Simulation summary

[scalar-relativistic ωB97M-V] single gas-phase pair of neutral Ar and Mn atoms, lowest state identified, atoms colliding head-on, vs. initial relative kinetic energy (remark: not checked against measurements): apsis of the collision at 1 eV = 2.331 angstrom, apsis of the collision at 3 eV = 1.907 angstrom, apsis of the collision at 10 eV = 1.546 angstrom, apsis of the collision at 30 eV = 1.237 angstrom, apsis of the collision at 100 eV = 0.924 angstrom, apsis of the collision at 300 eV = 0.700 angstrom
[PBEsol] single Rh adatom at a B-type step on Rh(111) with Mn in every other edge site (remark: the same calculation in r2SCAN+rVV10 missed its lab check on metal adatoms; the adatom is metastable, as it's lower once it enters or rearranges the surface; the added element's arrangement is assumed): adatom adsorption energy at the lower step edge, referenced to the isolated atom (negative if bound) = -5.958 eV
[PBE0-D3(BJ)//ωB97X-D3(BJ)] the gas-phase dissociative ionization e⁻ + SnCl(NH2)3 → Sn(NH2)3⁺ + Cl + 2 e⁻ (remark: not checked against measurements; a structure keeps a stray imaginary mode): thermodynamic threshold (T = 0 K) = 10.47 eV
[LDA] wurtzite GaN with Gd on 16.7% of the cation sites, (0001) film at -3% biaxial strain, one quasi-random Ga40Gd8N48 cell, single domain (remark: not checked against measurements): piezoelectric modulus e33 = 0.57 C/m², piezoelectric modulus e31 = -0.70 C/m², piezoelectric modulus e15 = -0.58 C/m², piezoelectric stress constant e31,f of a clamped thin film = -0.92 C/m²